DFT results

| crystal | symmetry | system | method | result |
|---|---|---|---|---|
| Li4NH | I41/a | (110) surface, 6.8 Å film | r2SCAN | valence band maximum below the vacuum level 3.4 eV |
| WMoN2 | P3m1 | (11-20) surface, 4.4 Å film | r2SCAN | density of states within about 0.2 eV of the Fermi energy 0.414 states/eV per atom |
| β-InSe | - | - | PBE+D4 | V/N 30 Å³ per atom |
| (100) tetragonal LaSi<sub>2</sub>NbO<sub>8</sub> surface | I-4m2, #119 | 10.3 Å slab | PBE | EA 4.6 eV |